Computed values

compound	symmetry	case	functional	result
monoclinic CrXeF6	P2_1/c	-	r2SCAN+U+rVV10	crystallographic density Dx 3.79 g/cm3; energy above the convex hull of competing phases 4 meV/atom
Mn2PdBi2	P3m1	-	r2SCAN+rVV10	total magnetic moment per atom 1.65 Bohr magnetons per atom
tetragonal manganese titanium niobium nitride (Mn2Ti7Nb2N9)	I4/mmm	-	r2SCAN	total magnetic moment per atom 0.00 Bohr magnetons per atom
WAsO4	C2/m	-	r2SCAN	E_form -1.83 eV/atom
cubic intermetallic Co6NiPd	Fm-3m	-	r2SCAN	bulk modulus 203 GPa
monoclinic magnesium manganese rhodium phosphide (MgMn2Rh2P4)	P2_1/m	-	r2SCAN+rVV10	crystallographic density Dx 5.65 g/cm3; cohesive energy of the solid 4.41 eV/atom; total density of states (TDOS) at EF 0.323 per eV per atom
rhombohedral potassium yttrium oxide (KYO2)	R-3m	-	r2SCAN+rVV10	G 57 GPa; elastic modulus 141 GPa
monoclinic zirconium fluoride (ZrF4)	P2_1/c	-	HSE06	theoretical minimum direct band gap 7.88 eV; theoretical SOC-corrected band gap 7.83 eV
orthorhombic zirconium vanadium oxide (ZrV2O6)	Aea2	-	r2SCAN+U	theoretical minimum direct band gap 0.80 eV
triclinic CaHg3As6O18Br2	P1	-	r2SCAN+rVV10	crystallographic density Dx 5.95 g/cm3; energy above the convex hull of competing phases 18 meV/atom; cohesive energy of the solid 3.93 eV/atom
Sr2N2Se	I41/amd	-	r2SCAN	largest altermagnetic splitting between spin-up and spin-down bands 0.24 eV; average altermagnetic spin splitting 0.056 eV; altermagnetic (AM) stabilisation energy ΔE = min(E_non-AM) − min(EAM) 46.9 meV per magnetic atom
CaNiPd2	P4/mmm	(112) surface	PBEsol	electron work function 2.71 eV